HSE06 on r2SCAN geometries run on amorphous In-Ga-Zn oxide (In:Ga:Zn = 2:3:1), O atom (bonded to 1 In, 1 Ga and 1 Zn at 1.82 to 2.05 Å), defect-free, quenched sample 4 (remark: such values missed their lab check; a learned potential made the glass) finished: ¹⁷O C_Q = -5.72 MHz
HSE06 on r2SCAN geometries run on In2O3 (amorphous), O atom (bonded to 3 In at 2.12 to 2.23 Å), defect-free, quenched sample 7 (remark: such values missed their lab check; a learned potential made the glass) finished: ¹⁷O C_Q = 2.99 MHz
r2SCAN run on amorphous In-Ga-Zn oxide (In:Ga:Zn = 3:2:1), O atom (bonded to 1 Ga and 2 Zn; to 1 In, 1 Ga and 2 Zn without the defect; 2.84 Å from the defect) at an O vacancy holding one H (charge -1; as H on metal; the missing O was bonded to 1 In, 1 Ga and 2 Zn; nearest metals Ga at 1.8 Å, Zn at 2.1 Å, In at 2.4 Å, Zn at 2.7 Å and Ga at 3.2 Å) (remark: such values missed their lab check; a learned potential made the glass; it may ionize in a larger cell; metals trap two of the electrons, and in HSE06 such forms are almost never as stable as charge +1) finished: ¹⁷O C_Q = 2.52 MHz, asymmetry parameter η of the electric field gradient tensor = 0.82
LAK on r2SCAN geometries run on amorphous In-Ga-O with In:Ga = 2:1, O atom (neighbours Ga at 1.85 Å (which has 4 O), In at 2.08 Å (5 O), In at 2.31 Å (5 O); 2.19 Å from the defect) at an O vacancy (charge +2; the missing O was bonded to 2 In and 2 Ga; nearest metals In at 2.1 Å, Ga at 2.2 Å, In at 2.2 Å, Ga at 2.5 Å and Ga at 3.7 Å) (remark: such values missed their lab check; a learned potential made the glass) finished: ¹⁷O C_Q = 5.18 MHz, asymmetry parameter η of the electric field gradient tensor = 0.77
HSE06 on r2SCAN geometries run on amorphous In-Ga-O with In:Ga = 3:1, O atom (bonded to 1 In and 3 Ga; to 1 In and 2 Ga without the defect; 2.56 Å from the defect) at an O vacancy holding one H (charge -1; as H on metal; the missing O was bonded to 3 In and 1 Ga; nearest metals Ga at 1.7 Å, In at 1.9 Å, In at 2.4 Å, In at 2.5 Å and In at 3.6 Å) (remark: such values missed their lab check; a learned potential made the glass; it may ionize in a larger cell; metals trap two of the electrons, and in HSE06 such forms are almost never as stable as charge +1) finished: ¹⁷O C_Q = -4.58 MHz
LAK on r2SCAN geometries run on amorphous In-Ga-O with In:Ga = 1:2, O atom (bonded to 1 In and 2 Ga; 3.24 Å from the defect) at interstitial H (charge -1; as H on metal; nearest metals Ga at 1.8 Å, In at 2.0 Å, In at 2.7 Å, Ga at 3.2 Å and In at 3.4 Å) (remark: such values missed their lab check; a learned potential made the glass; usually not the lowest form at this charge) finished: ¹⁷O C_Q = -4.98 MHz
LAK on r2SCAN geometries run on Ga2O3 (amorphous), O atom (bonded to 3 Ga; 2.76 Å from the defect) at interstitial H (charge -1; as H on metal; nearest metals Ga at 1.6 Å, Ga at 1.9 Å, Ga at 2.9 Å, Ga at 3.0 Å and Ga at 3.4 Å) (remark: such values missed their lab check; a learned potential made the glass; usually not the lowest form at this charge; includes a lasting rearrangement of the glass) finished: ¹⁷O C_Q = 3.54 MHz
r2SCAN run on amorphous In-Ga-Zn oxide (In:Ga:Zn = 5:1:3), O atom (bonded to 3 In and 1 Ga at 2.14 to 2.22 Å), defect-free, quenched sample 6 (remark: such values missed their lab check; a learned potential made the glass; the sign means little, as η is near 1) finished: ¹⁷O C_Q = 1.77 MHz, asymmetry parameter η of the electric field gradient tensor = 0.97
HSE06 on r2SCAN geometries run on amorphous Ga-Zn-O with Ga:Zn = 1:2, O atom (bonded to 1 Ga and 2 Zn; 3.15 Å from the defect) at interstitial H (charge -1; as H on metal; nearest metals Zn at 1.7 Å, Ga at 1.8 Å, Ga at 2.7 Å, Zn at 2.8 Å and Zn at 3.0 Å) (remark: such values missed their lab check; a learned potential made the glass; usually not the lowest form at this charge; includes a lasting rearrangement of the glass) finished: ¹⁷O C_Q = 5.53 MHz
r2SCAN run on amorphous In-Ga-Zn oxide (In:Ga:Zn = 10:1:1), O atom (bonded to 3 In; 3.97 Å from the defect) at interstitial H (charge +1; as a hydroxyl; nearest metals In at 2.5 Å, In at 2.6 Å, In at 2.6 Å, In at 2.8 Å and In at 3.1 Å) (remark: such values missed their lab check; a learned potential made the glass; includes a lasting rearrangement of the glass) finished: ¹⁷O C_Q = 5.11 MHz, asymmetry parameter η of the electric field gradient tensor = 0.38
LAK on r2SCAN geometries run on amorphous In-Ga-O with In:Ga = 1:5, O atom (bonded to 3 Ga; 2.19 Å from the defect) at an O vacancy (charge +2; the missing O was bonded to 3 Ga; nearest metals Ga at 2.0 Å, Ga at 2.0 Å, Ga at 2.3 Å, Ga at 2.8 Å and Ga at 3.0 Å) (remark: such values missed their lab check; a learned potential made the glass) finished: ¹⁷O C_Q = -4.22 MHz
HSE06 on r2SCAN geometries run on amorphous In-Ga-Zn oxide (In:Ga:Zn = 1:2:1), O atom (bonded to 1 In, 2 Ga and 1 Zn at 1.86 to 2.35 Å), defect-free, quenched sample 8 (remark: such values missed their lab check; a learned potential made the glass) finished: ¹⁷O C_Q = 2.03 MHz